First-principles data

| crystal | system | method | remark | back-bond strength as mean ICOHP before modification, O–Zn bonds that stay intact at surface O bonding to 1 added H [eV] | back-bond strength as mean ICOHP after modification, intact O–Zn bonds of surface O bonded to 1 added H [eV] |
|---|---|---|---|---|---|
| HF/wz-ZnO(10-10) adsorption system (8.9 molecules nm⁻², initially bare surface) | 1.34 nm² slab cell | r2SCAN+rVV10 | a rebuilt layer, which a real surface needn't reach; from a provisional projection | -1.87 | -2.16 |